When the reaction Ir(cyclo[CH2CH2CHCHCH2CHCHCH])(MeCp)* → Ir(MeCp)* + cyclo[CH2CH2CHCHCH2CHCHCH]* on Ir(100) is calculated with rev-vdW-DF2 (remark: close to its periodic image, so may depend on the cell's size; DFT didn't follow the whole path), the TS Ir···C distance (bond cleavage) is 3.02 angstrom, the ν_imag of the transition state (magnitude, slab frozen) is 112 1/cm, the net Bader charge of the adsorbate at the transition state is -0.43 e and the ZPE correction to Ea,fwd is -0.01 eV.